Calculated properties

reconstructed F-terminated a-Al2O3 surface, one impact of a neutral 35 eV Ar atom, normal incidence, aimed 0.1 Å from the highest Al atom, on a line passing 0.84 Å from an F 1.3 Å above the top and 0.10 Å from an Al at the top, slab at 0 K, depths below the host's highest atom, negative above it
functional: r2SCAN molecular dynamics
remark: one trajectory, not a mean; a learned potential made the glass
PE gain (t = 182.6 fs): 16.77 eV
PE gain (t = 266.6 fs): 12.79 eV

NH2- and NH-containing a-Si3N4 in a rearranged atomic configuration, one impact of a neutral 50 eV Ar atom, incidence at 55° to the normal, projectile path 1.34 Å from H 2.4 Å under the surface top and 1.36 Å from N 3.0 Å under the surface top, 0 K slab, depths from the highest atom of the host, negative above it
functional: r2SCAN molecular dynamics
remark: one trajectory, not a mean; a learned potential made the glass
PE gain (t = 151 fs): 18.14 eV
PE gain (t = 191.5 fs): 16.12 eV
PE gain (t = 273.4 fs): 13.10 eV

Ge(100)(2×1) with every dimer capped by OH on one atom and H on the other, the OH groups all on the same side of the row, recoil ejection of GeH from the surface, single 8.223 eV recoil event, entire GeH fragment knocked perpendicularly away from the surface, initially held by 3 Ge–Ge bonds with its Ge atom 2.12 Å lower than the highest atom, lateral cell area 1.28 nm², 0 K
functional: r2SCAN molecular dynamics
PE gain (t = 11.8 fs): 0.89 eV
PE gain (t = 23.8 fs): 2.60 eV
PE gain (t = 38.8 fs): 4.21 eV
PE gain (t = 55.3 fs): 4.89 eV
PE gain (t = 75.67 fs): 4.84 eV
PE gain (t = 98.26 fs): 5.42 eV

(110) surface of aluminum, initially bare, with 2.2 bromine atoms added per square nanometer, recoil ejection of AlBr from the surface, single 2.786 eV recoil event, entire AlBr fragment knocked perpendicularly away from the surface, initially held by 7 Al–Al bonds with its Al atom 2.31 Å lower than the highest atom, lateral cell area 0.90 nm², 0 K
functional: r2SCAN molecular dynamics
PE gain (t = 23.44 fs): 0.33 eV
PE gain (t = 50.71 fs): 0.95 eV
PE gain (t = 81.88 fs): 1.53 eV
PE gain (t = 120.84 fs): 1.96 eV
PE gain (t = 167.59 fs): 2.26 eV
PE gain (t = 233.82 fs): 2.32 eV

(110) surface of molybdenum, initially bare, with 10.7 hydrogen atoms added per square nanometer, recoil ejection of MoH from the surface, outward-normal kick to the whole MoH group incl. shared ligands, 10 Mo-Mo, 2 Mo-H and 2 H-Mo bonds to the surface, Mo 1.06 Å below the highest atom, 0.84 nm² cell, 0 K, single trajectory at 8.915 eV recoil
functional: r2SCAN molecular dynamics
PE gain (t = 13.89 fs): 1.19 eV
PE gain (t = 27.09 fs): 2.49 eV
PE gain (t = 40.98 fs): 3.59 eV
PE gain (t = 57.6 fs): 4.73 eV
PE gain (t = 77.4 fs): 5.86 eV
PE gain (t = 101.6 fs): 6.94 eV

amorphous Si2N2O with NH2, OH and NH at 1.7, 3.4 and 3.4 per nm² respectively, recoil ejection of H from the surface, H atom 1.06 Å below the topmost atom, with 1 H-O bond to the surface, 7.368 eV recoil along the outward surface normal, 1.18 nm² cell, 0 K, single trajectory
functional: r2SCAN molecular dynamics
remark: a learned potential made the glass
PE gain (t = 1.45 fs): 0.62 eV
PE gain (t = 3.05 fs): 2.58 eV
PE gain (t = 5.04 fs): 4.37 eV
PE gain (t = 9.26 fs): 5.05 eV
PE gain (t = 21.58 fs): 5.44 eV

silicon (100) (clean p(2×2) buckled-dimer starting surface, added fluorine coverage 8.5 nm⁻²), one impact of a neutral 25 eV Ar atom, perpendicular impact on a slab at 0 K, lateral offsets of 0.78 Å from F lying 1.4 Å above the uppermost host atom and 0.24 Å from Si lying 0.1 Å below it, depth positive below that atom
functional: r2SCAN molecular dynamics
remark: one trajectory, not a mean
PE gain (t = 68.4 fs): 8.71 eV
PE gain (t = 109.2 fs): 13.42 eV
PE gain (t = 151.1 fs): 18.20 eV
PE gain (t = 235.1 fs): 15.58 eV
PE gain (t = 277.1 fs): 12.82 eV
PE gain (t = 319.1 fs): 13.83 eV

HfO2(-111) (monoclinic, clean surface), one impact of a neutral 25 eV O atom, perpendicular impact on a slab at 0 K, lateral offsets of 0.80 Å from O lying 1.2 Å below the uppermost host atom and 1.59 Å from Hf lying 1.2 Å below it, depth negative above that atom
functional: r2SCAN molecular dynamics
remark: one trajectory, not a mean
PE gain (t = 0.5 fs): -0.08 eV
PE gain (t = 4.1 fs): -0.21 eV
PE gain (t = 7.7 fs): -0.42 eV
PE gain (t = 11.3 fs): -0.49 eV
PE gain (t = 15 fs): -0.25 eV
PE gain (t = 18.7 fs): 6.57 eV

bare W(110) surface, one impact of a neutral 50 eV Ar atom, incidence angle 55° from the surface normal, impact parameters 1.28 and 1.59 Å to two top-layer W atoms, slab at 0 K, depth measured from the topmost host atom, positive inward
functional: r2SCAN molecular dynamics
remark: one trajectory, not a mean
PE gain (t = 102.4 fs): 3.02 eV
PE gain (t = 144.1 fs): 3.12 eV

bare TiN(100) surface, one impact of a neutral 25 eV F atom, normal incidence, aimed 0.1 Å from the highest Ti atom, along a line passing 0.10 Å from Ti 0.2 Å below the top and 0.10 Å from N 2.2 Å below the top, slab at 0 K, depths measured down from the host's highest atom, negative above it
functional: r2SCAN molecular dynamics
remark: one trajectory, not a mean
PE gain (t = 27.9 fs): 7.70 eV
PE gain (t = 68.9 fs): 8.62 eV
PE gain (t = 151.7 fs): 7.64 eV

α-quartz SiO2(0001) with 9.7 geminal silanols/nm² and 5.6 added HCl/nm², one impact of a neutral 25 eV Ar atom, incident along the normal, on a line that passes 1.41 Å from Cl 2.6 Å above the top and 1.92 Å from H 2.7 Å above the top, slab at 0 K, depths below the host's highest atom, negative above it
functional: r2SCAN molecular dynamics
remark: the total energy wasn't well conserved; one trajectory, not a mean
PE gain (t = 508.1 fs): 4.47 eV

hydroxylated MgO(111), with 13.1 bridging OH per nm², recoil ejection of OH from the surface, OH with 3 O-Mg bonds to the surface given 6.9 eV of translational energy straight out along the normal, its O starting 0.96 Å under the highest atom, single run in a 0.91 nm² cell at 0 K
functional: r2SCAN molecular dynamics
remark: the fragment may still share charge with the slab where its flight was stopped
PE gain (t = 54.31 fs): 4.41 eV